Simulation summary

c-BN, substitutional C on the N site, charge 0, spin 1/2, about C3v symmetry, nucleus: B with 4 N at 1.56 Å, 3.88 Å from the atom with the most spin, mean of 3 alike by DFT-HSE06 (remark: in a test radical the isotropic part was over 25% off the all-electron value) → a_iso(¹¹B) 0.68 MHz, dipolar hyperfine coupling T of ¹¹B (A∥ = a_iso + 2T) 0.90 MHz
β-Si3N4, substitutional B on the Si site next to substitutional B on the Si site, charge -1, spin 1/2, about Cs symmetry, nucleus: B with 4 N at 1.59 to 1.71 Å, part of the defect, 1.71 Å from the atom with the most spin by PBEsol on HSE06 geometries → a_iso(¹¹B) -13.8 MHz, dipolar hyperfine coupling T of ¹¹B (A∥ = a_iso + 2T) 1.61 MHz, ¹¹B quadrupolar coupling constant CQ 0.44 MHz, N↑ − N↓ in the atom's Voronoi cell -0.007 electrons
diamond cubic Si (Fd-3m), B on Si's site next to interstitial Si, charge 0, spin 1/2, about Cs symmetry, nucleus: B with 4 Si at 1.98 to 2.14 Å, part of the defect and with the most spin by DFT-HSE06 (remark: this charge is never the stable one; in a test radical the isotropic part was over 25% off the all-electron value) → a_iso(¹¹B) 35.5 MHz, dipolar hyperfine coupling T of ¹¹B (A∥ = a_iso + 2T) 21.2 MHz
4H-SiC, substitutional B on the Si site, 4H polytype, charge 0, spin 1/2, on the hexagonal site of Si, about Cs symmetry, nucleus: B with 3 C at 1.65 to 1.66 Å, part of the defect, 2.41 Å from the atom with the most spin by DFT-HSE06 (remark: in a test radical the isotropic part was over 25% off the all-electron value) → a_iso(¹¹B) -3.15 MHz, dipolar hyperfine coupling T of ¹¹B (A∥ = a_iso + 2T) 2.08 MHz
α-quartz SiO2 (P3221), B on Si's site next to interstitial H, charge -1, spin 1/2, about C1 symmetry, nucleus: B with 4 O at 1.46 to 1.47 Å, part of the defect, 2.69 Å from the atom with the most spin by DFT-HSE06 (remark: this charge is never the stable one; in a test radical the isotropic part was over 25% off the all-electron value) → a_iso(¹¹B) -0.74 MHz, dipolar hyperfine coupling T of ¹¹B (A∥ = a_iso + 2T) 1.11 MHz